Sn-doped Σ5 (310)[001] symmetric tilt grain boundary in bcc Mo, GB solute coverage = 1.27 atoms nm⁻² by r2SCAN (remark: this method missed its lab check) => segregation energy from its most stable site in bulk Mo (negative if bound) (most stable site) -0.65 eV